| Crystal | Symmetry | Case | Theory | Remark | Substitution energy [eV] |
|---|---|---|---|---|---|
| La4GeBiTe2 | P2/m | Sb at the Bi position (SbBi), 1-in-4 replacement | LDA | doubtful: it includes the strain energy of another functional's geometry | -0.43 |
| MoW5N6 | P3m1 | Nb at the W position (NbW) (site 5 of 5), 1-in-20 replacement | SG4 | doubtful: it includes the strain energy of another functional's geometry | -1.01 |
| BaSi6 | Cmcm | Ga at the Si position (GaSi) (site 2 of 3), 1-in-36 replacement | r2SCAN | - | -0.58 |
| AlAu4Sc2Mg | R-3m | Sn at the Mg position (SnMg), 1-in-4 replacement | BEEF-vdW | doubtful: it includes the strain energy of another functional's geometry | 0.52 |